The neutral Zn self-interstitial (Zn_{i}) in Sr2PdZn (space group R3m, #160) (28-atom cell, from the pure elements) was studied in LDA (remark: doubtful: it includes the strain energy of another functional's geometry), where its ΔE_f equals 0.19 eV.
Neutral H at an interstitial site (H_{i}) in Ba3Nb4O12 (space group Im-3m, #229) (38-atom cell, from the pure elements) was studied in SOGGA (remark: doubtful: it includes the strain energy of another functional's geometry), where its ΔE_f equals 0.66 eV.
A neutral Y antisite on the Al site (Y_{Al}) (site 2 of 3) in CaY2Al9 (space group R-3m, #166) (48-atom cell, from the pure elements) was studied in PBEsol, where its ΔE_f equals -0.01 eV.
A neutral Mg vacancy (next to 6 Mg, 2 Y and 4 Zn) in Mg7YZn5 (space group Cm) (26-atom cell, from the pure elements) was studied in r2SCAN+rVV10, where its ΔE_f equals 0.87 eV.
Within SG4, a neutral La vacancy (V_{La}) (site 1 of 2) in La3Cu4Zn7 (space group C2/m, #12) (28-atom cell, from the pure elements) (remark: doubtful: it includes the strain energy of another functional's geometry) is found to have a ΔE_f of 3.20 eV.
A neutral Zn vacancy (V_{Zn}) in LaZnF5 (space group C2/c, #15) (28-atom cell, from the pure elements) was studied in PBEsol, where its ΔE_f equals 8.32 eV.
Within BEEF-vdW, a neutral Co vacancy (site 1 of 3) in Co5PdNi6 (space group Cmmm) (36-atom cell, from the pure elements) (remark: doubtful: it includes the strain energy of another functional's geometry) is found to have a ΔE_f of 1.53 eV.
A neutral F vacancy (site 1 of 2) in CsAgF3 (space group Cmmm) (30-atom cell, from the pure elements) was studied in PBEsol, where its ΔE_f equals 2.08 eV.
Within PET-OMAD-S (machine-learned potential), a neutral Au antisite on the Zn site (Au_{Zn}) in Ba4Au3Zn (space group Pmm2, #25) (32-atom cell, from the pure elements) is found to have a ΔE_f of -1.04 eV.
A neutral Ir vacancy (V_{Ir}) in IrBiTe (space group P2_13, #198) (48-atom cell, from the pure elements) was studied in PBEsol, where its ΔE_f equals 1.82 eV.
A neutral S vacancy (V_{S}) in Pt3TeSSe4 (space group P3m1, #156) (36-atom cell, from the pure elements) was studied in HSE06+D3(BJ) (remark: doubtful: it includes the strain energy of another functional's geometry), where its ΔE_f equals 1.96 eV.
Within r2SCAN, a neutral Cu vacancy (V_{Cu}) (site 1 of 2) in Ti2IrPtCu2Al2 (space group P-4m2, #115) (32-atom cell, from the pure elements) is found to have a ΔE_f of 0.18 eV.
Within HSE06, a neutral Au vacancy in AuGaTe2 (space group I-42d) (32-atom cell, from the pure elements) (remark: doubtful: it includes the strain energy of another functional's geometry) is found to have a ΔE_f of 0.44 eV.
A neutral La vacancy in La2Rh4CuSn3 (space group P-4m2) (30-atom cell, from the pure elements) was studied in r2SCAN+SOC (remark: doubtful: it includes the strain energy of another functional's geometry), where its ΔE_f equals 4.19 eV.
Within HSE06, a neutral Zn vacancy (V_{Zn}) in NbPd6Zn (space group P4/mmm, #123) (32-atom cell, from the pure elements) (remark: doubtful: it includes the strain energy of another functional's geometry) is found to have a ΔE_f of 3.06 eV.
Within LDA, a neutral La vacancy in LaAuSi (space group P63mc) (24-atom cell, from the pure elements) (remark: doubtful: it includes the strain energy of another functional's geometry) is found to have a ΔE_f of 4.58 eV.